First-principles data

At the PW6B95-D3(BJ)//ωB97X-D3(BJ) level, the RuF4 + HF abstraction channel of the gas-phase H + RuF5 reaction (remark: the same calculation in ωB97M-V missed its lab check on activation energies) shows an activation enthalpy at 298 K (from separated reactants, quintet path) of -35.1 kJ/mol. At the ωB97M-V//ωB97X-D3(BJ) level, the gas-phase dissociation AsH2(CF3)⁻ → AsH2⁻ + CF3 (remark: not checked against measurements; the ion is at best metastable) shows an energy change on dissociation at 0 K of 1.29 eV. According to r²SCAN on r²SCAN+rVV10 geometries, the reaction Si-O + H2 → Si-H + H-O of one molecule with one Si-O bond in HfSiO4 (amorphous) (at one 1.6 Å bond picked for a low product, with the attacked Si bonded to 4 O, and the leaving O to 2 Si at an angle of 130° to the bond) (remark: the same calculation in r2SCAN+rVV10 missed its lab check on reaction energies; a learned potential made the glass; the search is unsure in glasses with a metal; the attacked bond doesn't fully break) has an energy change on reaction, starting from the free gas and the gas-free glass (negative when favoured) of 0.31 eV. At the LAK + Landauer transport level, the Σ19 (331)[1-10] symmetric tilt grain boundary in rock-salt ZrN (remark: the same calculation in r2SCAN missed its lab check on pure metals' clean boundaries) shows a RA product of 1.14 fΩ m², a mean probability of electron backscattering at the interface of 56.5 % and a Landauer conductance per unit cross-sectional area of 0.4958 ×10¹⁵ S/m².